diamond-cubic Ge, pair made of a substitutional Bi impurity and a F interstitial defect, at the measured lattice, charge 0, C3v symmetry
functional: DFT (r2SCAN)
remark: the cell may be too small; may depend on the cell's size and k-points
length of the defect's F-Ge bond: 1.950 Å
total spin moment m_spin: 0 Bohr magnetons